W(110) (clean surface), reaction Ta(NtBu)(NMe2)3 → Ta(NtBu)(NMe2)2* + NMe2* (Ta(NtBu)(NMe2)3 = (tert-butylimido)tris(dimethylamido)tantalum) at a full inhibitor layer of butanethiol (bound by BuSH → C4H9* + S* + ½ H2; 2.7 per nm²), less one molecule per cell,, supercell area of 1.48 nm²; r2SCAN+rVV10 (remark: not checked against measurements; a higher saddle may lie on the way; the inhibitors move aside, over an unknown barrier); energy of the transition state with respect to the separated reactants: -0.82 eV; energy barrier with respect to the adsorbed state: 0.28 eV; inhibitor-induced shift in transition-state energy (inhibited minus uninhibited surface, each at its best site): 3.51 eV
In-Ga-O in the amorphous phase (In:Ga at. ratio 1:5), 12 O atoms (those within 4 Å of the defect) at interstitial H (charge -1; as H on metal; nearest metals Ga at 1.7 Å, In at 2.0 Å, Ga at 3.1 Å, Ga at 3.2 Å and Ga at 3.2 Å); DFT-r2SCAN (remark: not checked against measurements; a learned potential made the glass; usually not the lowest form at this charge; includes a lasting rearrangement of the glass; without the cell's charged background, about 0.2 eV higher per unit of positive charge); mean initial-state O 1s core-level shift (CLS) in binding energy vs. the same atoms without the defect: -0.12 eV